DFT results

hybrid DFT (HSE06) gives the NH-decorated oxygen vacancy close to the a-SiO2/a-InGaZnO4 interface in model 2 (a-InGaZnO4 side of interface 1, d = 2.3 Å) (remark: one site in one model; a metastable level; the passivant doesn't stay bonded at the defect; the defect moves or rebonds away from this site; includes a wider rearrangement of the stack; an unsure charge correction; this method missed its lab check) a transition level above valence band of amorphous InGaZnO4 (+4/+3) of 1.27 eV. DFT (r2SCAN) predicts that N_O + H near the interface of amorphous Al2O3 on amorphous InGaZnO4 (a-InGaZnO4 side of interface 2, d = 6.6 Å) (remark: one site in one model; one charge is only metastable; the glass itself may hold the carrier; the passivant doesn't stay bonded at the defect; includes a wider rearrangement of the stack; an unsure charge correction; its depth differs with its charge; the same calculation in HSE06 missed its lab check) has a transition level above valence band of amorphous InGaZnO4 (+6/+5) of 2.35 eV and a transition level above valence band of amorphous InGaZnO4 (+3/+2) of -0.09 eV. HISS gives C_O defect near the interface between amorphous HfO2 and the amorphous InGaZnO4 beneath it (a-InGaZnO4 side of interface 1, d = 0.9 Å) (remark: one site in one model; a metastable level in HSE06; the glass itself may hold the carrier; includes a wider rearrangement of the stack; the same calculation in HSE06 missed its lab check) a transition level above valence band of amorphous InGaZnO4 (+3/+2) of 3.15 eV and a transition level above valence band of amorphous InGaZnO4 (+1/0) of 3.55 eV.